Calculated properties

| compound | symmetry | system | theory | result |
|---|---|---|---|---|
| Ir3RhIn4 | Im-3m, cubic | - | r²SCAN+SOC | ΔHf -0.20 eV per atom |
| Mg3ZnO4 | Pmmm | at 16 GPa | BLYP | volume per atom 9.2 Å^3/atom |
| Ca4Sc2Ga4O13 | I-42m, tetragonal | - | DFT (PBEsol) | volume per atom 16.3 Å^3/atom |
| Ba4FeCuO6 | C2/m, monoclinic | - | DFT (PBEsol) | volume per atom 17.0 Å^3/atom |